First-principles data

Calculations on Cu2Te2Se (P-1, triclinic) with r2SCAN meta-GGA yield a coherence length without defects in r2SCAN of 3753 nm, a London penetration depth without defects in r2SCAN of 116 nm, a product of λ and the phonons' mean square energy of 39 meV² and a logarithmic mean energy of the phonons that couple in r2SCAN of 6.5 meV.